DFT results

According to HSE06, Sc<sub>2</sub>InAl<sub>3</sub>N<sub>6</sub> [Pm] has an average distance d<sub>avg</sub> from Al to the 6 nearest atoms of 2.090 angstrom.
According to r2SCAN, Ag<sub>3</sub>Al<sub>2</sub>GaO<sub>6</sub> [C2/m] has an average distance d<sub>avg</sub> from Al to the 6 nearest atoms of 1.921 angstrom and an average distance d<sub>avg</sub> from Ga to the 6 nearest atoms of 1.988 angstrom.